DFT results

Calculations on cubic Rb2MgCdF6 in Fm-3m with PBEsol (remark: doubtful: two programs disagree under PBEsol) yield a hole effective mass mh* harmonically averaged over directions of 8.252 m_e.

With PBEsol, we obtain for tetragonal RbKZnO2 in I4mm a hole effective mass mh* harmonically averaged over directions of 2.128 m_e, a Hill-averaged shear modulus GH of 13.09 GPa, a Hill Young's modulus EH of 34.39 GPa, a C11 of 40.77 GPa and a C12 of 17.77 GPa.

With TASK, we obtain for tetragonal SrInAlTe4 in P4/nbm a hole effective mass mh* harmonically averaged over directions of 0.651 m_e.

With r2SCAN+D3(BJ), we obtain for Ca2GaSbO6 in I4/m (remark: doubtful) a hole effective mass mh* harmonically averaged over directions of 1.705 m_e.

With r2SCAN+rVV10, we obtain for Ba2BiNbO6 in C2/m (remark: doubtful) a hole effective mass mh* harmonically averaged over directions of 0.386 m_e.

Calculations on tetragonal BeAg2SiSe4 in I-4 with LDA yield a hole effective mass mh* harmonically averaged over directions of 0.319 m_e.

With PBEsol+D3(BJ), we obtain for tetragonal Ga5PAs4 in I-4m2 a hole effective mass mh* harmonically averaged over directions of 0.119 m_e.

Calculations on tetragonal Ga4BP5 in I-4m2 with MGGAC yield a hole effective mass mh* harmonically averaged over directions of 0.287 m_e.